TiNb$_{4}$Mo$_{5}$ (P4/mmm), (101) surface, 12.5 Å film by HSE06 hybrid DFT -> WF 3.7 eV
Mg$_{3}$In$_{2}$Ge$_{3}$N$_{8}$ (P$\bar{4}$), aluminum substituting for germanium (site 2 of 2), 1 in 6 by DSH (remark: doubtful: the run may have ended in a false, metastable or unconverged electronic or spin state) -> calculated maximum gap around the Fermi energy 1.959 eV, calculated electronic gap between occupied and empty levels 0.000 eV, largest local magnetic moment (spin contribution) 0.207 μ_B
CsCd$_{2}$BO$_{3}$Cl$_{2}$ (R32) by PBEsol+D3 -> V/N 25 Å³ per atom
Ti$_{2}$TaMn (P4/mmm), (110) surface, 4.2 Å film by HSE06 hybrid DFT -> WF 4.2 eV
Hf$_{3}$Pd$_{2}$Al$_{7}$ (C2/m), neutral hafnium vacancy (20-fold site), 36-atom cell by r2SCAN meta-GGA -> average outward displacement of the defect's nearest neighbors 0.013 Å, largest displacement magnitude among host-lattice atoms 0.043 Å
HfTiNi$_{2}$, (11$\bar{2}$0)-oriented slab, about 8 Å thick (on the ordered crystal's own axes), with Pd for the outermost Ni by r2SCAN meta-GGA -> WF 4.2 eV
Y$_{2}$PtAl (P4/mmm) by r2SCAN+SOC -> electronic DOS in a window of about ±0.4 eV centered on the Fermi energy 0.427 states/eV per atom
In$_{2}$TeSe (Cm), free-standing 2D crystal, 2 layers by rVV10 -> harmonic mean of the directional hole effective masses 0.747 mₑ
Y$_{2}$S$_{2}$Se (Immm), (010) surface, 10.7 Å film by MVS -> electron affinity 3.5 eV
CoPt$_{3}$, (111)-oriented slab, about 11 Å thick by r2SCAN meta-GGA -> magnetization M 0.8 μB per atom
Hf2NbGe (P4/mmm) by MACE-MPA-0 (machine-learned potential) (remark: without LO-TO splitting) -> highest phonon wavenumber at q = 0 (without LO–TO splitting) 185 cm⁻¹
Ti$_{3}$Si$_{4}$C$_{7}$ (R3m) by DFT (PBEsol) -> E$_{f}$ -0.1 eV/atom
InSiS3 (C2/m), sheet, 2 layers by DFT-LDA -> ionisation energy 6.1 eV
KHTeOF4 (P21), neutral F vacancy (site 3 of 4), 32-atom cell by HSE06 hybrid DFT -> average outward displacement of the defect's nearest neighbors -0.172 Å, largest displacement magnitude among host-lattice atoms 0.347 Å
CoS$_{2}$Cl$_{2}$ (C2/m), (001) surface, 20.9 Å film by r2SCAN meta-GGA -> average nearest-neighbor distance 2.138 Å, film thickness measured between the outermost atomic centers 20.11 Å, shortest interatomic distance d$_{min}$ 1.912 Å
CdZn$_{3}$STe$_{3}$ (Pm), neutral cadmium vacancy (next to 1 S and 3 Te), 32-atom cell by r2SCAN+D3(BJ) -> calculated maximum gap around the Fermi energy 1.380 eV, calculated electronic gap between occupied and empty levels 0.000 eV